Computed values

1. NiO₈P₂Te (space group P1̄): r2SCAN+U (remark: without LO-TO splitting) maximum zone-center phonon frequency (no LO-TO splitting) 1234 cm^-1
2. BaFe₂O₁₄P₄ (space group C2/c), at a temperature of 300 K: r2SCAN+U κ_lat 1.6 W m⁻¹ K⁻¹, κL (isotopically pure) 1.6 W m⁻¹ K⁻¹, phonon thermal conductivity for a grain size of 100 nm 1.4 W m⁻¹ K⁻¹, phonon thermal diffusivity 0.73 mm²/s, heat capacity at constant volume (Cv) 2.15 MJ/(m³ K), heat-capacity-weighted relative anharmonic linewidth (% of phonon frequency) 2.7
3. FeGeMn (space group P3̄m1), at a temperature of 600 K: r2SCAN meta-GGA cutoff frequency for 50% of the phonon heat transport 79 cm^-1, cutoff frequency for 90% of the phonon heat transport 199 cm^-1
4. Mg4Ir2GeSi (space group P-6m2): r2SCAN meta-GGA a-axis resistivity at 300 K 7.1 μΩ cm, ρc(300 K) 240 μΩ cm
5. GaInMgSe₄ (space group I4̄): r2SCAN and r2SCAN+rVV10 ε∞ 6.07, lattice contribution to the static dielectric constant 2.90, index of refraction (n) 2.46, refractive index anisotropy (Δn) 0.044, normal-incidence reflectance below the band gap 0.179, electronic polarizability 27.7 Å³ per formula unit
6. BGa₃N₄ (space group Cm): r2SCAN meta-GGA (remark: has imaginary modes) ε∞ 5.39, index of refraction (n) 2.32, refractive index anisotropy (Δn) 0.047, normal-incidence reflectance below the band gap 0.158, electronic polarizability 11.3 Å³ per formula unit, max. polar LO freq. 954 cm^-1
7. F₃OW (space group P2₁2₁2₁): HSE06 hybrid DFT ε∞ 3.83, index of refraction (n) 1.96, refractive index anisotropy (Δn) 0.478, normal-incidence reflectance below the band gap 0.105, electronic polarizability 7.57 Å³ per formula unit
8. CaIrO₆Pt (space group P3̄1c): r2SCAN and HSE06 band center of the strongest IR absorption 531 cm^-1, integrated IR intensity (strongest peak) 4176 km/mol, total IR intensity 8093 km/mol, max. polar LO freq. 674 cm^-1